First-principles data

Formula, Symmetry, Functional, Result
tetragonal SnTi2ScC, No. 123, r2SCAN meta-GGA, average QTAIM atomic volume of Sc 10.7 Å^3; average QTAIM atomic volume of Ti 11.8 Å^3; average QTAIM atomic volume of Sn 32.2 Å^3; average QTAIM atomic volume of C 15.1 Å^3
LiV3Co4Sb4, I-42m, r2SCAN shifted to the HSE06 gap, refractive index in the long-wavelength limit 4.39; high-frequency relative permittivity 19.3; refractive index at 589 nm 6.66; long-wavelength birefringence 0.006; birefringence (λ = 589 nm) 0.024; threshold energy for direct absorption of 1 per micrometer 1.68 eV
Ba2SnSbS5, Cmc21, r2SCAN+rVV10, average QTAIM atomic volume of Ba 26.4 Å^3; average QTAIM atomic volume of Sn 19.7 Å^3; average QTAIM atomic volume of Sb 22.5 Å^3; average QTAIM atomic volume of S 29.9 Å^3
tetragonal In4Cu, No. 123, r2SCAN meta-GGA, real dielectric function ε1(633 nm) -31; imaginary permittivity ε″ at 633 nm 22
LaY6In, P4/mmm, r2SCAN meta-GGA, average QTAIM atomic volume of La 38.1 Å^3; average QTAIM atomic volume of Y 28.0 Å^3; average QTAIM atomic volume of In 46.3 Å^3
orthorhombic InCoSr2O5, No. 36, r2SCAN+U, B/G ratio 1.68; longitudinal acoustic velocity 5.25 km s⁻¹; vt 3.02 km s⁻¹; mean sound velocity vm 3.36 km s⁻¹; T_Debye 419 K; minimum lattice contribution to the thermal conductivity 1.1 W/(m K)
Ag5F, Cmmm, r2SCAN meta-GGA, V/N 16.2 Å³/atom
tetragonal AlGaNa2Se4, No. 82, r2SCAN+rVV10, nearest-neighbour Al–Se distance 2.38 angstrom; nearest-neighbour Ga–Se distance 2.40 angstrom; nearest-neighbour Na–Se distance 2.87 angstrom
Fr5HBr4, I4/mmm, r2SCAN+rVV10, E_above_hull 66 meV per atom; ρ_calc 4.99 g/cm³; formation energy per atom including spin-orbit coupling -1.574 eV atom⁻¹
Bi2TeS2, R3m, HSE06 + spin-orbit coupling, electron band mass 0.22 m_e
orthorhombic Mn3LiF7, No. 63, r2SCAN+U, DOS effective mass md* of the conduction band 0.56 m_e; effective DOS Nc (T = 300 K) 1.1e+19 cm^-3; energy difference from the first conduction band to the next with the same spin 1.10 eV; hole effective mass 11 m_e; density of states effective mass of holes 9.6 m_e; effective density of states for holes at T = 300 K 7.4e+20 cm^-3
orthorhombic In2IrY6, No. 38, r2SCAN meta-GGA, Drude plasma energy ħΩ_p 2.48 eV; RMS Fermi velocity 2.75 ×10⁵ m/s; ρ0λ product 26.2 ×10⁻¹⁶ Ω m²; smallest intraband plasma frequency 1.42 eV; largest principal plasma frequency 3.78 eV; ρλ product along the best axis 12.9 ×10⁻¹⁶ Ω m²
monoclinic PuNaO2, No. 15, r2SCAN+U, average Bader charge of Na 0.86 e; average Bader charge of Pu 1.99 e; average Bader charge of O -1.42 e
Fe3(BO3)F3, P63/m, HSE06 hybrid DFT, calculated E_gap 3.63 eV
orthorhombic SrGeOS, No. 57, r2SCAN meta-GGA, energy spacing of the two uppermost valence bands 0.00 eV
Cs4UCl7, C2/m, r2SCAN+U, DOS effective mass md* of the conduction band 2.7 m_e; effective DOS Nc (T = 300 K) 1.1e+20 cm^-3; energy difference from the first conduction band to the next with the same spin 0.02 eV; spin splitting between the conduction band edges 0.56 eV; hole effective mass 27 m_e; density of states effective mass of holes 18 m_e